DFT results

## PbGe3SSe3 in Cm
r2SCAN results
remark: doubtful: it relaxed to a cell whose proportions differ from the given one's by over 8%
average electron effective mass: 0.23 m_e

## CdGa4P4Se in R3m, same cell size and shape as CdGa4As4Se
r2SCAN results
average electron effective mass: 0.08 m_e

## Li2Ga2Se3S in Fmm2
PBEsol results
average electron effective mass: 0.35 m_e

## C2H6Zn in P2_1/c, at 4 GPa
TASK results
average electron effective mass: 0.86 m_e